1. Ac2VTcO6 (#148): r2SCAN maximum local moment m_max 1.79 μ_B, volume magnetization μ0M 0.00 T, FM stabilisation energy against the most favourable competing order -268 meV per magnetic atom